DFT results

- Al(CH3)2Cl* → Al(CH3)2* + Cl* on Mo(321): optB88-vdW//rev-vdW-DF2 (remark: the same calculation in rev-vdW-DF2 missed its lab check; it probably has a faster way to split; no saddle, as the path falls straight to the products; the top lies below the separated reactants or products) energy of the proposed path's top above the adsorbed reactant -0.07 eV, energy of the proposed path's top relative to the gas-phase reactant -2.72 eV
- reaction Ru(CH3)(Cp)* → Ru(Cp)* + CH3* on Ru(0001): rev-vdW-DF2 (remark: this method missed its lab check; no saddle, as the path falls straight to the products) energy of the proposed path's top above the adsorbed reactant 0.34 eV